Simulation summary

1. PtNb (space group P2/m): PET-OMat-S (machine-learned potential) formation energy -0.6 eV atom⁻¹